formula & symmetry & case & functional & remark & result \\
\hline
trigonal Ta2VSnSe8 & No. 156 & under uniaxial strain of -3% in the [11-20] direction & r²SCAN+rVV10 & - & lattice constant a 3.575 Å; lattice constant c 25.24 Å; density 7.060 g/cm³; mean distance to the nearest neighbour 2.585 Å; shortest distance from Sn to its first shell of neighbours 2.633 Å; longest distance from Sn to its first shell of neighbours 2.654 Å \\
rhombohedral AlIn3Ge4O14 & No. 166 & - & B3PW91 & - & theoretical band gap 3.61 eV \\
trigonal MoTiGaC & No. 164 & - & PET-OMat-S (machine-learned potential) & - & shear modulus (Hill average) 106.3 GPa; Young's modulus (Hill average) 260.6 GPa; elastic constant C11 283.4 GPa; elastic constant C12 92.44 GPa; elastic constant C13 94.93 GPa; elastic constant C33 293.2 GPa \\
RhNi7 & Fm-3m & - & PET-OMat-S (machine-learned potential) & - & shear modulus (Hill average) 95.20 GPa; Young's modulus (Hill average) 246.6 GPa; elastic constant C11 279.5 GPa; elastic constant C12 160.9 GPa; elastic constant C44 130.7 GPa; Poisson's ratio (Hill average) 0.295 \\
Li4Zn5 & I4/mmm & - & PET-OMat-S (machine-learned potential) & without LO-TO splitting & top optical phonon 394 cm⁻¹ \\
tetragonal CrNi5P & No. 123 & - & PBEsol & - & theoretical band gap 0.00 eV \\
ScAl2BP4 & Imm2 & - & LDA & - & density of states within about 0.2 eV of the Fermi level 0.245 states/eV per atom \\
orthorhombic TaTiCo2 & No. 47 & P4/mmm atomic arrangement & r2SCAN & doubtful: the cells may be in different spin or electronic states, so their differences needn't come from the stated change & reflectance at 589 nm 49.02 %; refractive index at 589 nm 4.011; extinction coefficient at 589 nm 2.523; refractive index at 193 nm 0.944; extinction coefficient at 193 nm 2.674 \\
CaLaIrZn & Amm2 & - & PET-OMat-S (machine-learned potential) & - & shear modulus (Hill average) 23.74 GPa; Young's modulus (Hill average) 62.51 GPa; Poisson's ratio (Hill average) 0.317; longitudinal speed of sound in a polycrystal 3.483 km/s; transverse speed of sound in a polycrystal 1.804 km/s; elastic Debye temperature 206.0 K \\
orthorhombic MnFe3Al2 & No. 65 & at 8 GPa & PBEsol+DMFT & - & largest lasting moment of a d shell in the paramagnet 1.770 μB; largest instantaneous moment of a d shell 2.494 μB; mass enhancement of the quasiparticles 2.764 \\
rhombohedral In4Al3PAs6 & No. 160 & - & SevenNet-0 (machine-learned potential) & - & bulk modulus 54 GPa \\
tetragonal PdPtSi2 & No. 99 & under uniaxial strain of -0.5% in the [100] direction & LDA & - & density of states within about 0.2 eV of the Fermi level 0.206 states/eV per atom; mean Fermi velocity 7.119 10⁵ m/s \\
W2P3 & C2/m & - & PET-OMat-S (machine-learned potential) & - & shear modulus (Hill average) 98.90 GPa; Young's modulus (Hill average) 235.5 GPa; Poisson's ratio (Hill average) 0.190; longitudinal speed of sound in a polycrystal 5.141 km/s; transverse speed of sound in a polycrystal 3.179 km/s; elastic Debye temperature 417.5 K \\
monoclinic AuSi4As2 & No. 12 & at the lattice parameters of AuSi4P2 & optB88-vdW & - & density of states within about 0.2 eV of the Fermi level 0.255 states/eV per atom \\
orthorhombic La2Co2PbGe3Si2 & No. 46 & - & r2SCAN & - & volume 19.2 Å³ per atom \\
monoclinic Na4TiVF10 & No. 12 & - & r2SCAN & doubtful: it includes the strain energy of another functional's geometry & energy of formation -3.26 eV per atom \\
Zr3Fe8Zn & R3m & spins alternating (11-20) planes & PBEsol & - & density of states within about 0.4 eV of the Fermi level 1.438 states/eV per atom; spin polarisation near the Fermi level -0.58 %; largest spin moment on one atom 1.099 μB; energy relative to the ferromagnetic start 125.4 meV per Fe atom \\
orthorhombic CuAu2Sb & No. 47 & - & HSE06 & - & theoretical band gap 0.00 eV \\
trigonal ordered GaSe0.625S0.375 & No. 156 & at 1 GPa & GW (G0W0 from r²SCAN) & - & theoretical band gap 2.11 eV \\
orthorhombic ordered CdSe0.125Te0.875 & No. 42 & - & vdW-DF2 & - & theoretical smallest direct gap 0.357 eV \\
monoclinic C6N6O3 & No. 4 & +2.25% biaxial strain parallel to (001) & HSE06+D3(BJ) & - & theoretical band gap 3.78 eV \\
tetragonal FePdN2 & No. 122 & - & PBEsol & - & energy of formation 0.19 eV per atom \\
trigonal NbWCo10 & No. 149 & - & optPBE-vdW & - & net moment 0.83 μB per atom \\
NpSeO5 & - & sheet & r2SCAN & - & electron affinity 5.86 eV \\
rhombohedral Hg3Be2S5 & No. 160 & under uniaxial strain of -2% in the [0001] direction & PBEsol & doubtful: the gap is so narrow that the bands may be inverted & hole mass (harmonic mean over directions) 0.165 m_e \\
orthorhombic Au4Sn2BiSb & No. 66 & - & PET-MAD-S 1.6 (machine-learned potential) & - & shear modulus (Hill average) 11.23 GPa; Young's modulus (Hill average) 32.22 GPa; highest zone-centre vibration of the computed cell 131.8 cm⁻¹; energy relative to the I4/mmm order 0.780 meV/atom; Poisson's ratio (Hill average) 0.434; longitudinal speed of sound in a polycrystal 2.857 km/s \\
CoNi4Cu3 & Cmmm & - & LDA & - & volume 10.3 Å³ per atom \\
orthorhombic HfZr2Ni4Ge2Si2 & No. 71 & - & HSEsol & - & theoretical band gap 0.00 eV \\
monoclinic Ag2Sc2Te3Se & No. 7 & - & r2SCAN & - & volume 32.4 Å³ per atom \\
monoclinic CrIBr2 & No. 5 & spin-restricted & rVV10 & - & energy relative to the ferromagnetic start 1346 meV per Cr atom \\
tetragonal BaZnGa2Ge & No. 119 & - & SOGGA & - & theoretical band gap 0.00 eV \\
monoclinic CoCu2Al4 & No. 12 & - & MACE-MPA-0 (machine-learned potential) & without LO-TO splitting & top optical phonon 364 cm⁻¹ \\